An oxygen vacancy defect in cubic cuprous oxide (Cu₂O) [Pn3̄m] (charge 0, atom: O with 4 Cu at 1.85 to 1.94 Å, 3.4 Å from the defect) was studied in r2SCAN (remark: the vacancy's electrons may be shared out unevenly), where its ground-state Bader charge of O equals -1.11 e and its Δq_Bader(O) relative to the pristine bulk equals -0.01 e.

Mg on Hf's site in monoclinic HfO2 [P21/c] (charge 0) was studied in r2SCAN, where its Bader charge of one O atom 2.0 Å from the defect center (lower value of the 2 types at that distance) equals -1.38 e, its Bader charge on a single O atom at 2.0 Å from the defect centre, the higher of 2 distinct values there equals -1.32 e, its Bader charge of one O atom 2.1 Å from the defect center (lower value of the 2 types at that distance) equals -1.37 e, its Bader charge on a single O atom at 2.1 Å from the defect centre, the higher of 2 distinct values there equals -0.74 e, its 2-atom average QTAIM charge for the lower-valued of 2 kinds of O site 2.3 Å from the defect centre equals -1.37 e and its Bader charge on a single O atom at 2.3 Å from the defect centre, the higher of 2 distinct values there equals -0.77 e.